DFT results

PET-OMAD-S+D3(BJ) (machine-learned potential) gives C14H24Ge2 in C2/m an E_f of -0.04 eV per atom.
rev-vdW-DF2 predicts that Ti4SnSe10 in #164 has an E_f of -0.96 eV per atom.
DFT-r2SCAN predicts that IrAu5 in #12 has an E_f of 0.20 eV per atom.
DFT-r2SCAN predicts that V3C in #63 has an E_f of -0.43 eV per atom.
DFT (LDA) predicts that Hf2PdP in #63 (remark: doubtful: it includes the strain energy of another functional's geometry) has an E_f of -0.89 eV per atom.
optPBE-vdW predicts that Ni2Cu7 in Immm (remark: doubtful: it includes the strain energy of another functional's geometry) has an E_f of 0.04 eV per atom.
SevenNet-l3i5 (machine-learned potential) predicts that V8Pt in #139 has an E_f of -0.14 eV per atom.
WC gives SnSi3C2Ge2 in #8 (remark: doubtful: it includes the strain energy of another functional's geometry) an E_f of 0.28 eV per atom.
DFT-PBEsol predicts that Ti8W in #139 has an E_f of 0.07 eV per atom.
r²SCAN+rVV10 predicts that GaB2N2P in #42 has an E_f of -0.53 eV per atom.
RPA@r²SCAN predicts that SnPt2S3Se3 in #156 has an E_f of -0.42 eV per atom.
DFT-PBEsol predicts that C6H14N4O4Te2 in #2 (remark: doubtful: it includes the strain energy of another functional's geometry) has an E_f of -0.36 eV per atom.